the chromium indium silicide Cr6InSi (Pm-3) (biaxial ε∥ = -1%, (001) plane) was studied in r²SCAN+rVV10, where its density of states within about 0.2 eV of the Fermi energy equals 0.591 states/eV per atom.